compound & space group & theory & result \\
\hline
Ag$_{2}$GaBO$_{4}$ & I$\bar{4}$, #82 & r²SCAN & crystal density 6.65 g cm⁻³; E$_{hull}$ (compound itself excluded from the hull) 77 meV atom⁻¹; cohesive energy 4.74 eV per atom \\
orthorhombic MnNiGe & - & r²SCAN & crystal density 7.81 g cm⁻³; E$_{hull}$ (compound itself excluded from the hull) 13 meV atom⁻¹; cohesive energy 4.23 eV per atom; N(E$_{F}$) 0.45 per eV per atom \\
MgMnF$_{5}$ & P$\bar{1}$, #2 & r2SCAN+U & crystal density 3.33 g cm⁻³; E$_{hull}$ (compound itself excluded from the hull) 34 meV atom⁻¹ \\
PdCrTiO$_{6}$ & P4$_{2}$nm, #102 & r2SCAN+U & crystal density 5.48 g cm⁻³; E$_{hull}$ (compound itself excluded from the hull) 36 meV atom⁻¹ \\
YCo$_{3}$B$_{2}$ & P6/mmm, #191 & GGA-PBEsol & crystal density 7.56 g cm⁻³; N(E$_{F}$) 0.50 per eV per atom \\
Sr$_{3}$Ni$_{2}$O$_{5}$ & Immm, #71 & r²SCAN & crystal density 5.65 g cm⁻³; cohesive energy 5.13 eV per atom \\
Li$_{3}$SrPd & P2$_{1}$/m, #11 & r²SCAN & crystal density 3.06 g cm⁻³; E$_{hull}$ (compound itself excluded from the hull) 27 meV atom⁻¹; cohesive energy 2.35 eV per atom; N(E$_{F}$) 0.39 per eV per atom \\
V$_{3}$N$_{2}$ & R$\bar{3}$c, #167 & r²SCAN & crystal density 6.18 g cm⁻³; E$_{hull}$ (compound itself excluded from the hull) 47 meV atom⁻¹; cohesive energy 5.87 eV per atom; N(E$_{F}$) 0.70 per eV per atom \\
Ba2CeTa2N6 & I4/mmm & r²SCAN & crystal density 8.17 g cm⁻³; E$_{hull}$ (compound itself excluded from the hull) -58 meV atom⁻¹; cohesive energy 6.28 eV per atom \\
GaHf$_{3}$N$_{2}$ & P6$_{3}$/mmc, #194 & r²SCAN & crystal density 12.37 g cm⁻³; E$_{hull}$ (compound itself excluded from the hull) 67 meV atom⁻¹; cohesive energy 6.66 eV per atom; N(E$_{F}$) 0.48 per eV per atom \\
HfTi$_{2}$C$_{3}$ & P$\bar{3}$m1, #164 & r²SCAN & crystal density 7.85 g cm⁻³; E$_{hull}$ (compound itself excluded from the hull) 43 meV atom⁻¹; cohesive energy 7.40 eV per atom; N(E$_{F}$) 0.13 per eV per atom \\
wurtzite-derived cadmium germanium nitride & - & r2SCAN+rVV10 & crystal density 6.80 g cm⁻³; E$_{hull}$ (compound itself excluded from the hull) -26 meV atom⁻¹; cohesive energy 3.91 eV per atom \\